Within transition-state theory on HSE06//r2SCAN+rVV10 with r2SCAN+rVV10's prefactor, a single Os atom adsorbed on the pristine β-Si3N4(0001) surface (remark: the same calculation in r2SCAN+rVV10 missed its lab check on barriers; the surface is metastable, as it has a lower form) is found to have a hopping rate per path in the easiest direction at 25 °C of 1.8e-36 s⁻¹, a hopping rate per path in the easiest direction at 100 °C of 9.9e-27 s⁻¹, a hopping rate per path in the easiest direction at 250 °C of 1.2e-15 s⁻¹ and a hopping rate per path in the easiest direction at 400 °C of 1.8e-09 s⁻¹.
Within LC-ωPBE-D3(BJ)/SMD//B3LYP-D4, the aqueous cleavage of the Si-Si bond of Si(SiH3)(OH)2-SiH3 (a cluster model of silicon) by OH⁻ (2 further explicit waters, etchant at 1 mol/L, associative path) (remark: this method missed its lab check; the change with temperature is unreliable) is found to have a common logarithm of the transition-state theory (TST) rate per bond per second in 1 molar etchant at 80 °C of 5.9.
Within PBE0-D3(BJ)//ωB97X-D3(BJ), the reactant complex of the gas-phase abstraction Al(CH3CH(CH3)O)(CH3)2 + Cl → Al(CH3CH(CH3)O)(CH2)(CH3) + HCl (doublet) (remark: not checked against measurements) is found to have a H_rel (298 K, separated reactants as zero) of -198.5 kJ/mol.
Within r²SCAN, a vacancy on the arsenic sublattice paired with a substitutional boron impurity at the gallium site in zinc-blende gallium arsenide (net spin 0 μB at charge +1 and 1 μB at charge 0, in a metastable form at charge 0) (remark: from an extrapolated curve; such barriers missed their lab check, and real ones can be far lower) is found to have a classical hole trapping barrier from configuration-coordinate potential energy curves, defect charge 0 before capture of 0.44 eV.
near-interfacial V_O in an amorphous La2O3/SiO2 bilayer, both layers amorphous (1.6 Å into the amorphous SiO2 from interface 1) was studied in r²SCAN (remark: one site in one model; a metastable level in HSE06; a nearby site is lower; a lower state of another sort isn't counted; the same calculation in HSE06 missed its lab check), where its +1/0 trap level above the valence band edge of amorphous La2O3 equals 0.05 eV.
A Zn atom (with a share of the trapped electrons; neighbours O at 2.01, 2.04 and 2.09 Å; nearest metal In at 2.84 Å; 1.75 Å from the defect) at an O vacancy holding one H (charge -1; as H on metal; the missing O was bonded to 2 In and 2 Zn; nearest metals Zn at 1.8 Å, In at 1.8 Å, Zn at 2.3 Å, In at 2.3 Å and Zn at 3.3 Å) in amorphous In-Zn oxide (In:Zn = 2:1) was studied in r2SCAN ΔSCF (remark: not checked against measurements; a learned potential made the glass; the structure isn't a minimum in HSE06; it may ionize in a larger cell; metals trap two of the electrons, and in HSE06 such forms are almost never as stable as charge +1; without the cell's charged background, about 0.2 eV higher per unit of positive charge), where its Zn 2p chemical shift in binding energy, referenced to the average of all Zn sites in the defect-free film equals -0.15 eV.
Within DD-r2SCAN, copper in an interstitial position paired with a substitutional scandium impurity at the hafnium site in monoclinic hafnium oxide (#14) (net spin 0 μB at charge 0 and 1 μB at charge -1, in a metastable form at charge 0) (remark: one charge is never the lowest (negative U); such values missed their lab check) is found to have an E_abs for electron photoemission to the conduction band from q = -1 (vertical) of 2.24 eV.
A substitutional lead impurity at the titanium site in tetragonal barium titanate was studied in DD-RSH-CAM (remark: the perfect host is probably unstable at 0 K; spin-orbit coupling matters here, and is left out), where its (0/-2) CTL above the VBM equals 2.99 eV and its (0/-2) CTL below the CBM equals 1.33 eV.
A recoiling B atom in boron nitride (#216) (bonded to 4 N, 184-atom cell at 0 K, kicked along [0.34 0.92 -1], 49° from pointing at a bonded neighbour, on a line that passes 0.6 Å from the B atom 2.5 Å ahead) was studied in r2SCAN molecular dynamics, where its largest single-atom E_kin excluding the struck atom, following a recoil of 67.5 eV equals 17.6 eV and its largest single-atom E_kin excluding the struck atom, following a recoil of 74 eV equals 22.5 eV.
Within r2SCAN+rVV10, Pca2₁ Hf0.5Zr0.5O2 with Ba on 3.12% and Ta on 6.25% of the cation sites (stress-free, one quasi-random Zr15Hf14Ta2BaO64 cell) (remark: not checked against measurements) is found to have an a-axis lattice constant of 5.269 Å, a unit-cell dimension along the b axis of 5.057 Å and a lattice parameter c of 5.082 Å.
an extra Pt atom in amorphous TaC (relaxed from the largest voids, mean over sites) was studied in r²SCAN (remark: this method missed its lab check; a learned potential made the glass; the glass settled further at some sites; some hops end in hardly any well; single hops understate the barrier to diffusion), where its minimum single-hop barrier equals 1.84 eV and its solution energy at the easiest hop's saddle against bulk Pt equals 1.30 eV.
Within HSE, interstitial Au in 3C-SiC (F-43m) (remark: the guest may have taken a host atom's site) is found to have a d_NN(Au–C) at q = +2 of 2.05 Å.
Within r²SCAN, a Zn atom (bonded to 4 O at 1.95 to 2.06 Å) in amorphous indium-zinc oxide (1:2 In:Zn) (defect-free, quenched sample 7) (remark: such values missed their lab check; a learned potential made the glass) is found to have a ⁶⁷Zn quadrupolar coupling constant C_Q of 17.8 MHz and a quadrupolar asymmetry of 0.68.
A substitutional titanium impurity at the magnesium site paired with a substitutional boron impurity at the magnesium site in magnesium oxide (#225) (charge +1, spin 1, about C1 symmetry, nucleus: O with 5 Mg at 2.09 to 2.13 Å and 1 Ti at 2.13 Å, 2.13 Å from the atom with the most spin) was studied in HSE, where its ¹⁷O isotropic hyperfine coupling constant equals 0.62 MHz, its A_dip(¹⁷O) (A∥ = A_iso + 2A_dip) equals -2.25 MHz, its eQV_zz/h at the ¹⁷O nucleus equals 0.53 MHz, its η_EFG equals 0.12, its net spin within the atom's Voronoi cell equals 0.036 electrons and its p-orbital spin population in the atom's PAW sphere equals 0.007 electrons.
Within ωB97X-D3(BJ), the prereaction complex for the ligand exchange IrCl3(g) + SiH2I2(g) → IrCl2I(g) + SiH2ClI(g) (triplet) is found to have a d(Ir–Cl) for the bond broken by the reaction of 2.27 Å, a Mayer bond order for the iridium–chlorine bond that undergoes cleavage in the reaction of 0.93, a d(Si–I) for the bond broken by the reaction of 2.45 Å, a Mayer bond order for the silicon–iodine bond that undergoes cleavage in the reaction of 1.05, a d(Ir–I) for the bond formed by the reaction of 2.82 Å and an Ir–I Mayer BO (bond made in the reaction) of 0.41.
Within HSE, an H atom in an interstitial position near the boundary between orthorhombic Hf0.5Zr0.5O2(100) and amorphous Al2O3 (0.2 Å into the orthorhombic Hf0.5Zr0.5O2 from interface 2, bonded to 1 O at charge +1, bonded to 1 Al at charge -1) (remark: one site in one model; its depth differs with its charge; this method missed its lab check) is found to have an E_t − E_V (+1/-1, o-Hf0.5Zr0.5O2) of 3.77 eV, a (+1/-1) CTL below the CBM of orthorhombic Hf0.5Zr0.5O2 of 1.79 eV, a +1/-1 trap level above the valence band edge of amorphous Al2O3 of 3.30 eV and a depth of the (+1/-1) defect level below the conduction band edge of amorphous Al2O3 of 2.14 eV.
the reaction Al(C2H5)2(EtCp)* → Al(C2H5)2* + (EtCp)* on Al-terminated Ni2Al3(10-11) was studied in r2SCAN+rVV10//rev-vdW-DF2 (remark: the same calculation in rev-vdW-DF2 missed its lab check), where its E_TS − E(gas-phase reactant) equals -2.19 eV.
The etch step (*Si)2(*SiCl)GeCl + Cl(g) → (*Si)(*SiCl)GeCl2 + *Si• (Cl• breaking the Ge-Si back bond, from the Ge side) on Si0.5Ge0.5(100)-(2×1) with its dimer atoms each bearing one Cl (at a site where one Ge atom starts bonded to Cl at 2.16, Si at 2.40, Si at 2.41, Si at 2.46 Å, 1.22 nm² cell) was studied in RPBE//r2SCAN+rVV10 (remark: not checked against measurements; one random arrangement of the alloy; without the halogen atom's spin-orbit coupling), where its adsorption energy of the reactant in the initial state, negative when bound equals -0.11 eV.
An In atom (bonded to 5 O at 2.07 to 2.19 Å) in amorphous indium-gallium oxide (1:1 In:Ga) (defect-free, quenched sample 7) was studied in r²SCAN (remark: such values missed their lab check, which had only other elements; a learned potential made the glass), where its C_Q (e²qQ/h) of ¹¹⁵In equals 130 MHz and its quadrupolar asymmetry equals 0.75.
An In atom (neighbours O at 2.14, 2.19, 2.23 and 2.42 Å; nearest metal Zn at 3.07 Å; 2.22 Å from the defect) with the most spin in its sphere at an O vacancy holding one H (charge 0; as H on metal; the missing O was bonded to 3 In; nearest metals In at 2.1 Å, In at 2.2 Å, In at 2.8 Å, In at 3.5 Å and Zn at 3.6 Å) in amorphous indium-zinc oxide (1:5 In:Zn) was studied in r²SCAN (remark: a learned potential made the glass; it may ionize in a larger cell; this form is never the stable one in HSE06), where its l = 0 component of the spin population in the atom's PAW augmentation sphere equals 0.196 electrons, its p-orbital spin population in the atom's PAW sphere equals 0.079 electrons and its atomic d spin population ρ_d within the PAW radius equals 0.000 electrons.
the reaction MoO2Br2* → MoO2Br* + Br* on Si-terminated Mo3Si(110) precovered with 7.4 Br per nm² (1.35 nm² cell) was studied in harmonic transition-state theory on optB88-vdW//rev-vdW-DF2 (remark: the same calculation in rev-vdW-DF2 missed its lab check on clean surfaces' barriers; only an estimate, as no saddle converged; may be too fast, as any rise to the separated fragments isn't counted), where its log10(k_f/s⁻¹) at 200 °C equals -7.7, its log10(k_f/s⁻¹) at 300 °C equals -4.6, its log10(k_f/s⁻¹) at 400 °C equals -2.4 and its log10 of the unblocked reaction probability per gas-surface encounter at 300 °C (no blocking by the layer) equals -17.5.
Interstitial H (charge +1; 0.7 Å into the amorphous HfO2 from the interface; nearest its centre are H at 0.0 Å, O at 1.0 Å and O at 1.6 Å) in a stack of a-HfO2/a-Al2O3 stack was studied in PBEsol on HSE06 geometries (remark: atoms' shifts narrowly missed their lab check; one small model of the interface; includes a wider rearrangement of the stack), where its initial-state shift in the 1s binding energy of one oxygen atom caused by the defect centered 1.0 Å away equals 0.88 eV, its initial-state shift in the 1s binding energy of one oxygen atom caused by the defect centered 1.6 Å away equals 0.05 eV, its initial-state shift in the 2p binding energy of one aluminum atom caused by the defect centered 2.5 Å away equals 0.30 eV, its initial-state shift in the 1s binding energy of one oxygen atom caused by the defect centered 2.5 Å away equals 0.18 eV, its initial-state ΔBE(Hf 4f) due to the defect (single atom, lower ΔBE of 2 site types 2.7 Å from defect center) equals -0.07 eV and its defect-induced initial-state Hf 4f binding-energy shift for one atom 2.7 Å from the defect center (higher-valued of 2 site types at that distance) equals 0.25 eV.
The reaction Ge-Se + HF → Ge-F + H-Se of one molecule with one Ge-Se bond in amorphous-phase GeSe2 (at one 2.56 Å bond picked for a low transition state, with the attacked Ge bonded to 2 Se, and the leaving Se to 2 Ge at an angle of 111° to the bond, before the molecule comes) was studied in r2SCAN+rVV10 (remark: a learned potential made the glass), where its Bader charge on Ge at the site of attack equals 0.72 e and its Bader charge q(Se) of the leaving atom equals -0.56 e.
An O atom (bonded to 2 Si at 1.63 to 1.64 Å with an angle of 130°; 2.0 Å from the defect's centre; 2.4 Å into the amorphous SiO2 from the interface) at a Si dangling bond (backed by three O) with added F (charge 0; 4.0 Å into the amorphous SiO2 from the interface) in a stack of SiO2/Si(001) stack (structure 4) was studied in PBEsol ΔSCF on HSE06 geometries (remark: atoms' shifts narrowly missed their lab check; one small model of the interface), where its O 1s chemical shift relative to the same atom in the absence of the defect equals 0.28 eV, its O 1s ΔBE, initial-state part (with defect minus without, same atom) equals 0.18 eV and its O 1s ΔBE, final-state part (with defect minus without, same atom) equals 0.10 eV.
Within ωB97M-V/SMD//B3LYP-D4 with 12 explicit outer waters, [Sr(C2H5O7P2)(H2O)7]- in aqueous media (dodecahedral, singlet, ligand bound by 1 phosphoryl O, protonated at alcohol O and phosphoryl O; ligand, in any protonation state: 1-hydroxyethane-1,1-diphosphonate) is found to have a total charge on the outer waters from IAO population analysis of -0.26 e.
Within transition-state theory on HSE06-D3(BJ)//r2SCAN+rVV10 with a ωB97M-V cluster correction, the etch step (*Ge)GeH2F → *GeH + GeHF(g) (GeHF leaving) on Ge(111):H (1 H per top Ge) (1.25 nm² cell) (remark: r2SCAN+rVV10 missed its lab check on barriers) is found to have a barrier-crossing rate constant at 25 °C, expressed as log10(k/s⁻¹) of -16.1, a barrier-crossing rate constant at 250 °C, expressed as log10(k/s⁻¹) of -3.6 and a barrier-crossing rate constant at 600 °C, expressed as log10(k/s⁻¹) of 3.1.
Interstitial H next to interstitial N in wurtzite GaN (P63mc) (net spin 0 μB at charge +2 and 1 μB at charge +1) was studied in HISS (remark: the pair isn't bound at some charges; such barriers missed their lab check, and real ones can be far lower), where its classical electron-capture energy barrier from the crossing of the configuration-coordinate curves, initial charge +2 equals 1.39 eV, its non-radiative electron-capture barrier by Marcus theory, starting from charge state +2 equals 1.56 eV, its classical hole trapping barrier from configuration-coordinate potential energy curves, defect charge +1 before capture equals 0.17 eV and its Marcus hole-capture barrier, q = +1 equals 0.17 eV.
Within r2SCAN on HSE06 geometries, a substitutional titanium impurity at the hafnium site paired with a substitutional fluorine impurity at the oxygen site in ordered Hf0.5Zr0.5O2 (#7) (polar orthorhombic phase, Hf and Zr in alternate (001) planes, charge -1, spin 1, on the O site with 2 Hf and 1 Zr at a mean 2.11 Å, about C1 symmetry, nucleus: O with 1 Hf at 2.10 Å, 2 Zr at 2.13 to 2.18 Å and 1 Ti at 2.20 Å, 2.2 Å from the atom with the most spin) (remark: in a test radical the isotropic part was over 25% off the all-electron value) is found to have a ¹⁷O isotropic hyperfine coupling constant of -0.47 MHz and an A_dip(¹⁷O) (A∥ = A_iso + 2A_dip) of -1.16 MHz.
Within r2SCAN on r2SCAN+rVV10 geometries, a surface Ta atom (bonded to 5 N and H, and to C of the adsorbate; 0.6 Å below the adsorbate-free surface's top heavy atom) beside intact adsorbed GaEt3 on bare, distorted (100) surface of cubic TaN (coverage 0.65 per nm²) (remark: the thin slab distorts; the surface is metastable, as it has a lower form) is found to have a ground-state Bader charge of Ta of 1.79 e and a Ta Bader charge (core-hole state, incl. hole charge) of 1.29 e.
Within LAK on r2SCAN geometries, a Zn atom (bonded to 4 O; 3.53 Å from the defect) at an O vacancy holding one H (charge +1; as H on metal; the missing O was bonded to 1 Ga and 2 Zn; nearest metals Ga at 1.8 Å, Zn at 1.9 Å, Zn at 2.4 Å, Zn at 3.3 Å and Zn at 3.6 Å) in amorphous gallium-zinc oxide (1:5 Ga:Zn) (remark: such values missed their lab check; a learned potential made the glass) is found to have a ⁶⁷Zn quadrupolar coupling constant C_Q of -22.8 MHz.
Within r2SCAN+rVV10//rev-vdW-DF2, the reaction ZrCl4(g) + 13/6 [AlI3]2(g) + 13/2 H2(g) → ZrAl3(s) + 4/3 AlCl3(g) + 13 HI(g) (remark: this method missed its lab check, putting depositions too far uphill) is found to have a reaction energy (electronic) of 14.27 eV, a Gibbs free energy change at 200 °C for gaseous reactants and products each at 1 bar of 10.54 eV, a Gibbs free energy change at 300 °C for gaseous reactants and products each at 1 bar of 9.85 eV and a Gibbs free energy change at 400 °C for gaseous reactants and products each at 1 bar of 9.19 eV.
The recoil ejection of ZnCl from the surface of reconstructed a-InGaZnO4 surface with OH, where Cl has displaced OH at 6.9 per square nanometre (kick along the outward normal to the group ZnCl as a whole with ligands that it shared with its neighbours, which has 3 Zn-O, 1 Zn-Cl and 2 Cl-Zn bonds to the surface and whose Zn lies 1.70 Å below the highest atom, 1.16 nm² cell at 0 K, one trajectory after a recoil of 13.2 eV) was studied in r2SCAN molecular dynamics (remark: a learned potential made the glass), where its attractive force drawing ZnCl back to the surface after 10.25 fs equals 3.14 eV/Å, its attractive force drawing ZnCl back to the surface after 21.63 fs equals 3.01 eV/Å, its attractive force drawing ZnCl back to the surface after 33.74 fs equals 1.94 eV/Å, its attractive force drawing ZnCl back to the surface after 46.46 fs equals 1.77 eV/Å, its attractive force drawing ZnCl back to the surface after 59.17 fs equals 2.28 eV/Å and its attractive force drawing ZnCl back to the surface after 71.74 fs equals 2.34 eV/Å.